Computed values

DFT-HSE06 predicts that a Mn-on-Hf substitution (MnHf) in baddeleyite-type HfO₂ (total magnetization (μB): 5 for q = +2, 4 for q = +1) (remark: the spin is unsure) has a ΔQ in the one-dimensional configuration coordinate diagram (+2/+1) of 3.18 amu^½ Å and a largest shift in atomic position between the relaxed +2 and +1 charge states of 0.16 Å.